Computed values

1. bare Ru(0001), reaction Si(OH)(OtBu)3 → C12H27O4Si* + H* (by O-H scission; Si(OH)(OtBu)3 = tris(tert-butoxy)(hydroxy)silane) at a full inhibitor layer of aniline (bound by aniline → C6H6N* + ½ H2; 1.9 per nm²), less one molecule per cell,, 1.57 nm² cell: r2SCAN+rVV10 (remark: an unconfirmed saddle) transition-state Bader charge of the reacting O atom -1.47 e, transition-state Bader charge of the reacting H atom 0.59 e
2. hydroxylated monoclinic HfO2(-111), with 2.3 terminal OH and 2.3 bridging OH per nm², reaction Hf(NEtMe)4 → Hf(NEtMe)3* + NEtMe* (with further changes of bonds; Hf(NEtMe)4 = tetrakis(ethylmethylamido)hafnium), 1.31 nm² cell: r2SCAN+rVV10 (remark: crowded by its periodic images) transition-state Bader charge of the reacting O atom -1.32 e, transition-state Bader charge of the reacting N atom -1.24 e
3. amorphous MoO₃ with 4.1 × 10¹⁴ OH/cm² (model of Mo native oxide), reaction [C2H3O2]* + MoCl5 → Cl* + [C2H3O2]MoCl4* at a full inhibitor layer of acetic acid (bound by AcOH + OH* → C2H3O2* + H2O; 4.1 per nm²), less one molecule per cell,, 1.46 nm² cell: r2SCAN+rVV10 (remark: an unconfirmed saddle; one patch of a glass that a learned potential made; the reference layer relaxed to a lower form) transition-state Bader charge of the reacting O atom -1.25 e, transition-state Bader charge of the reacting Cl atom -0.52 e
4. amorphous SiO2 with 4.1 OH per nm², reaction O-H* + Hf(NMe2)4 → O-Hf(NMe2)3* + HNMe2 (Hf(NMe2)4 = tetrakis(dimethylamido)hafnium) at a full inhibitor layer of octylphosphonic acid (bound by OctPO3H2 + OH* → PC8H18O3* + H2O; 4.1 per nm²), less one molecule per cell,, 1.45 nm² cell: r2SCAN+rVV10 (remark: an unconfirmed saddle; one patch of a glass that a learned potential made; the reference layer relaxed to a lower form; the slab has a lower form) transition-state Bader charge of the reacting O atom -1.55 e, transition-state Bader charge of the reacting H atom 0.59 e, transition-state Bader charge of the reacting Hf atom 2.46 e, transition-state Bader charge of the reacting N atom -1.23 e
5. hexagonal La₂O₃(0001) surface with a hydroxyl density of 10.0 OH/nm², reaction O-H* + HfCp(NMe2)3 → O-Hf(C5H5)(NMe2)2* + HNMe2 (HfCp(NMe2)3 = (cyclopentadienyl)tris(dimethylamido)hafnium), 1.20 nm² cell: r2SCAN+rVV10 (remark: the slab has a lower form; the surface has many forms, and lower ones may exist) transition-state Bader charge of the reacting O atom -1.36 e, transition-state Bader charge of the reacting H atom 0.54 e, transition-state Bader charge of the reacting Hf atom 2.43 e, transition-state Bader charge of the reacting N atom -1.23 e
6. amorphous InGaZnO4 with 6.9 OH per nm², reaction O-H* + Ru(EtCp)2 → O-Ru(EtCp)* + EtCpH (Ru(EtCp)2 = bis(ethylcyclopentadienyl)ruthenium) at a full inhibitor layer of aniline (bound by aniline + OH* → C6H6N* + H2O; 4.3 per nm²), 1.16 nm² cell: r2SCAN+rVV10 (remark: one patch of a glass that a learned potential made; the slab has a lower form) transition-state Bader charge of the reacting O atom -1.23 e, transition-state Bader charge of the reacting H atom 0.10 e, transition-state Bader charge of the reacting Ru atom 0.80 e, transition-state Bader charge of the reacting C atom -0.01 e
7. amorphous WO₃ with 4.1 OH/nm² (model of the native oxide on W), reaction Mo(MeCp)(CO)2(NO) → Mo(MeCp)(CO)(NO)* + CO (Mo(MeCp)(CO)2(NO) = dicarbonyl(methylcyclopentadienyl)(nitrosyl)molybdenum), 1.46 nm² cell: r2SCAN+rVV10 (remark: one patch of a glass that a learned potential made) transition-state Bader charge of the reacting O atom -1.03 e, transition-state Bader charge of the reacting Mo atom 1.69 e, transition-state Bader charge of the reacting C atom 1.07 e
8. OH-terminated amorphous Al₂O₃ (7.2 OH nm⁻²), reaction O-[C3H9Si]* + ZnEt2 → O-ZnEt* + [C3H9Si]Et (ZnEt2 = diethylzinc) at a full inhibitor layer of (dimethylamino)trimethylsilane (bound by SiMe3(NMe2) + H* → SiC3H9* + C2H7N; 2.7 per nm²), 1.11 nm² cell: r2SCAN+rVV10 (remark: one patch of a glass that a learned potential made; the slab has a lower form) transition-state Bader charge of the reacting O atom -1.58 e, transition-state Bader charge of the reacting Si atom 2.95 e, transition-state Bader charge of the reacting Zn atom 1.02 e, transition-state Bader charge of the reacting C atom -0.56 e
9. amorphous Si₃N₄ with 4.3 NH₂ and 4.3 NH per 100 Å² of surface, reaction [C8H17O3P]H* + MoO2Cl2 → [C8H17O3P]MoO2Cl* + HCl at a full inhibitor layer of octylphosphonic acid (bound by OctPO3H2 + NH2* → PC8H18O3* + NH3; 4.3 per nm²), less one molecule per cell,, 1.16 nm² cell: r2SCAN+rVV10 (remark: an unconfirmed saddle; one patch of a glass that a learned potential made; the reference layer relaxed to a lower form; the slab has a lower form) transition-state Bader charge of the reacting O atom -1.47 e, transition-state Bader charge of the reacting H atom 0.45 e, transition-state Bader charge of the reacting Mo atom 2.63 e, transition-state Bader charge of the reacting Cl atom -0.52 e
10. clean (0001) facet of Co, reaction C6H9* + H2O → hexyne + OH* at a full inhibitor layer of 3-hexyne (bound by hexyne → C6H9* + ½ H2; 3.4 per nm²), 1.47 nm² cell: r2SCAN+rVV10 transition-state Bader charge of the reacting O atom -1.15 e, transition-state Bader charge of the reacting H atom 0.44 e
11. disordered RuO₂ on Ru(0001) with an OH density of 3.8 nm⁻² (ruthenium native-oxide model), reaction C2H3O2* → CH3* + CO2 at a full inhibitor layer of acetic acid (bound by AcOH + OH* → C2H3O2* + H2O; 3.8 per nm²), 1.57 nm² cell: r2SCAN+rVV10 (remark: a structure isn't fully relaxed; its electronic state is in doubt; one patch of a glass that a learned potential made) transition-state Bader charge of the reacting O atom -1.15 e
12. (0001)-oriented 4H-SiC whose topmost Si atoms each carry one OH, reaction O-H* + HfCp(NMe2)3 → O-Hf(C5H5)(NMe2)2* + HNMe2 (HfCp(NMe2)3 = (cyclopentadienyl)tris(dimethylamido)hafnium), 0.98 nm² cell: r2SCAN+rVV10 (remark: on the hexagonally stacked one of this polytype's two terraces) transition-state Bader charge of the reacting O atom -1.53 e, transition-state Bader charge of the reacting H atom 0.60 e, transition-state Bader charge of the reacting Hf atom 2.35 e, transition-state Bader charge of the reacting N atom -1.23 e
13. clean (111) facet of Pt, reaction C5H7O2* + H2O → Hacac + OH* at a full inhibitor layer of acetylacetone (enol) (bound by Hacac → C5H7O2* + ½ H2; 2.4 per nm²), 1.67 nm² cell: r2SCAN+rVV10 transition-state Bader charge of the reacting O atom -1.05 e, transition-state Bader charge of the reacting H atom 0.42 e
14. Cu2O(100) with 5.6 bridging OH per nm² (a model of copper's native oxide), reaction O-H* + HfCl4 → O-HfCl3* + HCl at a full inhibitor layer of acetylacetone (enol) (bound by Hacac + OH* → C5H7O2* + H2O; 2.8 per nm²), less one molecule per cell,, 1.43 nm² cell: r2SCAN+rVV10 (remark: the inhibitors move aside, over an unknown barrier) transition-state Bader charge of the reacting O atom -1.23 e, transition-state Bader charge of the reacting H atom 0.44 e, transition-state Bader charge of the reacting Hf atom 2.53 e, transition-state Bader charge of the reacting Cl atom -0.53 e
15. bare Mo(110), reaction MoO2Cl2 → MoOCl2* + O* at a full inhibitor layer of CF3C2H4SH (bound by CF3C2H4SH → C3H4SF3* + ½ H2; 5.9 per nm²), less one molecule per cell,, 1.54 nm² cell: r2SCAN+rVV10 (remark: the inhibitors move aside, over an unknown barrier; the reference layer relaxed to a lower form) transition-state Bader charge of the reacting O atom -1.11 e
16. bare TiN(100), reaction [CH3O]* + Mo(cht)(CO)3 → [CH3O]Mo(cht)(CO)2* + CO (Mo(cht)(CO)3 = tricarbonyl(cycloheptatriene)molybdenum) at a full inhibitor layer of trimethoxy(propyl)silane (bound by Si(nPr)(OMe)3 → SiC5H13O2* + CH3O*; 1.7 per nm²), less one molecule per cell,, 1.78 nm² cell: r2SCAN+rVV10 (remark: a spectator ligand has slipped on or left its metal; an unconfirmed saddle) transition-state Bader charge of the reacting O atom -1.19 e, transition-state Bader charge of the reacting Mo atom 1.37 e, transition-state Bader charge of the reacting C atom 0.57 e